Compound & Symmetry & Case & Theory & Remark & Result \\
\hline
Ga$_{4}$Al$_{2}$Ca & #139 & at the lattice parameters of CaMg$_{2}$Ga$_{4}$ & BEEF-vdW & - & density of states within about 0.2 eV of the Fermi level 0.478 states/eV per atom \\
In$_{2}$CuLaSi & #44 & - & DFT-LDA & - & density of states within about 0.2 eV of the Fermi level 0.512 states/eV per atom \\
IrPdHf$_{2}$ & #225 & - & WC & - & density of states within about 0.2 eV of the Fermi level 0.788 states/eV per atom \\
ZrTaAlC & P63mc & - & DFT-LDA & - & density of states within about 0.2 eV of the Fermi level 0.329 states/eV per atom \\
AlAu & #198 & - & optB88-vdW & - & density of states within about 0.2 eV of the Fermi level 0.194 states/eV per atom \\
Zr2S & P63/mmc & - & r2SCAN+rVV10 & - & density of states within about 0.2 eV of the Fermi level 0.384 states/eV per atom \\
BaHgAsH & P4/nmm & -1.5% biaxial strain in the (001) plane & r²SCAN & - & density of states within about 0.2 eV of the Fermi level 0.074 states/eV per atom; energy relative to the unstrained cell 2.389 meV/atom; mean in-plane stress, positive in tension -1.114 GPa \\
Zr3HfN2 & Amm2 & on the lattice of Zr3TiN2 & WC & - & density of states within about 0.2 eV of the Fermi level 0.505 states/eV per atom \\
AgCoBa$_{2}$C & #123 & - & BLYP & - & density of states within about 0.2 eV of the Fermi level 0.627 states/eV per atom \\
Cu$_{2}$Pt & #139 & - & HSE & - & density of states within about 0.2 eV of the Fermi level 0.264 states/eV per atom; mean Fermi velocity 10.90 10⁵ m/s \\
WNi & P4/mmm & on the lattice of WIr & LAK & - & density of states within about 0.2 eV of the Fermi level 0.619 states/eV per atom; mean Fermi velocity 5.123 10⁵ m/s; spin polarisation near the Fermi level 25.09 %; largest spin moment on one atom 0.730 μB \\
SiAs & #107 & - & DFT-LDA & - & density of states within about 0.2 eV of the Fermi level 0.200 states/eV per atom; mean Fermi velocity 15.30 10⁵ m/s; Drude plasma energy (mean over directions) 8.137 eV; Drude plasma energy (in the basal plane) 9.667 eV; Drude plasma energy (along c) 3.427 eV; resistivity times mean free path, ρλ (mean over directions) 11.04 10⁻¹⁶ Ω m² \\
SrZn2GaSi & I4mm & - & r2SCAN+D4 & - & density of states within about 0.2 eV of the Fermi level 0.230 states/eV per atom \\
W$_{3}$Ta$_{2}$Ti & #123 & - & HSE & - & density of states within about 0.2 eV of the Fermi level 0.845 states/eV per atom \\
MoSTe & C2/m & on the lattice of HfSTe & r2SCAN+rVV10 & - & density of states within about 0.2 eV of the Fermi level 0.735 states/eV per atom; spin polarisation near the Fermi level 84.47 %; largest spin moment on one atom 1.951 μB \\
NiAs-type AlAs & P63/mmc & -2.4% biaxial strain in the (0001) plane & r2SCAN-L & - & density of states within about 0.2 eV of the Fermi level 0.223 states/eV per atom; mean Fermi velocity 5.749 10⁵ m/s; mean in-plane stress, positive in tension -3.749 GPa \\
ZrMoC2 & R3m & - & HSE & - & density of states within about 0.2 eV of the Fermi level 0.494 states/eV per atom \\
B$_{2}$Al$_{2}$N$_{3}$As & #25 & - & HSE & - & density of states within about 0.2 eV of the Fermi level 0.144 states/eV per atom \\
B19 PtV & - & ε_[010] = -0.8%, uniaxial & r2SCAN+SOC & - & density of states within about 0.2 eV of the Fermi level 0.955 states/eV per atom; mean Fermi velocity 3.149 10⁵ m/s; energy relative to the unstrained cell 1.440 meV/atom; uniaxial stress, positive in tension -4.091 GPa \\
TaW2Mo5 & I4/mmm & - & HSE & - & density of states within about 0.2 eV of the Fermi level 0.424 states/eV per atom; shear modulus (Hill average) 131.9 GPa; Young's modulus (Hill average) 343.2 GPa; elastic constant C11 458.9 GPa; elastic constant C12 230.7 GPa; elastic constant C13 169.9 GPa \\
Ir$_{2}$Nb$_{2}$Ca & #139 & - & HSE & - & density of states within about 0.2 eV of the Fermi level 0.419 states/eV per atom; shear modulus (Hill average) 58.82 GPa; Young's modulus (Hill average) 157.6 GPa; elastic constant C11 254.6 GPa; elastic constant C12 132.9 GPa; elastic constant C13 118.1 GPa \\
Ta$_{2}$CN & #36 & - & HSE & - & density of states within about 0.2 eV of the Fermi level 0.419 states/eV per atom \\
TaHf$_{3}$N$_{4}$ & #25 & ε_[100] = +2.25%, uniaxial & rev-vdW-DF2 & - & density of states within about 0.2 eV of the Fermi level 0.310 states/eV per atom \\
Y3Fe2Cd & P4/mmm & on the lattice of Y3Fe2Zn & GGA-PBEsol & - & density of states within about 0.2 eV of the Fermi level 1.289 states/eV per atom; spin polarisation near the Fermi level -58.09 %; largest spin moment on one atom 1.601 μB \\
YLaSeP & #160 & - & HSE & - & density of states within about 0.2 eV of the Fermi level 0.307 states/eV per atom; mean Fermi velocity 7.331 10⁵ m/s \\
GaScY & #129 & - & mBEEF & - & density of states within about 0.2 eV of the Fermi level 1.066 states/eV per atom \\
La2Ge2Se & R-3m & +1.5% shear strain between [0001] and [11-20] & DFT-LDA & - & density of states within about 0.2 eV of the Fermi level 0.384 states/eV per atom \\
AlZn$_{2}$Sc$_{3}$Mg$_{3}$ & #189 & - & r²SCAN & doubtful & density of states within about 0.2 eV of the Fermi level 0.648 states/eV per atom \\
Ca2Ni3As & R-3m & on the lattice of Ca2Rh3As & optB88-vdW & - & density of states within about 0.2 eV of the Fermi level 0.635 states/eV per atom \\
SnHgSe & #67 & (001) plane strained biaxially by +1% & rVV10 & - & density of states within about 0.2 eV of the Fermi level 0.121 states/eV per atom; energy relative to the unstrained cell 1.731 meV/atom; mean in-plane stress, positive in tension 0.907 GPa \\
AuAgZn$_{8}$ & #10 & at the lattice parameters of Ni$_{8}$AgAu & BEEF-vdW & - & density of states within about 0.2 eV of the Fermi level 0.268 states/eV per atom \\
ZnPd$_{4}$La & #65 & (100) plane strained biaxially by -3% & HSE & - & density of states within about 0.2 eV of the Fermi level 0.258 states/eV per atom; energy relative to the unstrained cell 21.43 meV/atom; mean in-plane stress, positive in tension -6.458 GPa \\